First-principles data

We ran ωB97M-V/SMD//B3LYP-D4 on aqueous Si-H bond oxidation with AcOOH as the oxidant in the Si(SiH3)(SnH3)(OH)-H cluster used to model SiGeSn (3 further explicit waters, etchant at 1 mol/L, multistep oxidation) (remark: this method missed its lab check) and found that its ΔG(INT1, adduct) at 25 °C relative to separated reactants is 63.3 kJ mol⁻¹, its ΔG(TS2, 2 H transfers) vs. separated reactants at 25 °C is 72.7 kJ mol⁻¹, its Gibbs energy ΔG of the 2nd intermediate (addition complex) relative to the infinitely separated reactants at 25 °C is 26.9 kJ mol⁻¹ and its Gibbs energy of the third transition state relative to the separated reactants (H-O forms, Si-H breaks, O-O breaks and 3 H transfers, 25 °C) is 99.8 kJ/mol.